Q: What does HSE06 give for FeMnB8 (P2/m)?
A: The mixing enthalpy with respect to Pnnm MnB4 and Pnnm FeB4 is -4.628 meV atom⁻¹, the Hill-averaged Poisson ratio is 0.161, the longitudinal wave velocity of the polycrystalline aggregate is 11.68 km/s, the vt (polycrystal) is 7.421 km/s and the Debye temperature from elastic constants is 1266 K.